We ran HSE06 on SnCu<sub>2</sub>Te<sub>3</sub> in Cm, No. 8 (Cm order) (remark: doubtful: it includes the strain energy of another functional's geometry) and found that its configurational energy (Imm2 ordering taken as zero) is 64.61 meV atom⁻¹. When Cu2GeS3 in Cm (Cm order) is calculated with SCAN (remark: doubtful: it includes the strain energy of another functional's geometry), the configurational energy (Imm2 ordering taken as zero) is 84.21 meV atom⁻¹. When Hg<sub>3</sub>S<sub>2</sub>Te in Cm, No. 8 is calculated with PET-OMat-S (machine-learned potential), the configurational energy (Imm2 ordering taken as zero) is 0.000 meV atom⁻¹. When Na<sub>2</sub>RbCsSeS in Pmm2, No. 25 is calculated with HSE06, the configurational energy (Imm2 ordering taken as zero) is 1.992 meV atom⁻¹. When Li2GeTe3 in Cc is calculated with HSE12 (remark: doubtful: it includes the strain energy of another functional's geometry), the configurational energy (Imm2 ordering taken as zero) is 16.79 meV atom⁻¹. We ran HISS on Zn<sub>3</sub>MgSr<sub>4</sub>Ge<sub>4</sub> in Pmm2, No. 25 (remark: doubtful: it includes the strain energy of another functional's geometry) and found that its configurational energy (Imm2 ordering taken as zero) is 0.614 meV atom⁻¹. We ran HISS on Cd<sub>2</sub>RbCsSbAs in P4mm, No. 99 (remark: doubtful: it includes the strain energy of another functional's geometry) and found that its configurational energy (Imm2 ordering taken as zero) is 5.597 meV atom⁻¹. We ran HSE06 on In2AsPS6 in Pmmn and found that its configurational energy (Imm2 ordering taken as zero) is -0.397 meV atom⁻¹. When TaMoTiC<sub>3</sub> in C2/m, No. 12 is calculated with MS-PBEl (remark: doubtful: it includes the strain energy of another functional's geometry), the configurational energy (Imm2 ordering taken as zero) is 2.526 meV atom⁻¹. We ran PET-OMAD-S (machine-learned potential) on SbAs in Pmma (Pmma order with 67% unlike pairs) (remark: doubtful: it includes the strain energy of another functional's geometry) and found that its configurational energy (Imm2 ordering taken as zero) is 49.00 meV atom⁻¹. When Cu2SiSe3 in Cm (Cm order with 56% unlike pairs) is calculated with HSE06 (remark: doubtful: it includes the strain energy of another functional's geometry), the configurational energy (Imm2 ordering taken as zero) is 0.002 meV atom⁻¹. We ran GFN1-xTB (tight binding) on Pb<sub>4</sub>Se<sub>3</sub>Te in Pmmm, No. 47 and found that its configurational energy (Imm2 ordering taken as zero) is 2.230 meV atom⁻¹.